First-principles data

## amorphous SiO2 surface carrying 4.1 × 10¹⁴ OH/cm², band of the antisymmetric Si-O stretch of O bonded to C and Si (mixed with the skeletal bend at Si bonded to C and three O; O-C stretch of CH3 bonded to O; one mode per cell) at the reacting site after the step O-H* + Si(nPr)(OMe)3 → O-Si(nPr)(OMe)2* + MeOH, A_cell = 1.5 nm²
rev-vdW-DF2 results
remark: such values missed their lab check in r2SCAN+rVV10; one small patch, and a learned potential made the glass; the product may have lower forms
harmonic wavenumber: 806 cm-1